DFT results

Q: What does DFT (r2SCAN) give for V6CoPd (Pm-3)?
A: The unscreened intraband plasma energy is 3.02 eV, the energy of the lowest plasmon mode is 11.24 eV, the −Re(ε)/Im(ε) at a wavelength of 633 nm is 0.51, the fraction of incident sunlight absorbed by an opaque specimen is 32 %, the luminous transmittance of a 10 nm thick film is 14 % and the mean imaginary part of the interband dielectric function from 800 to 2500 nm is 73.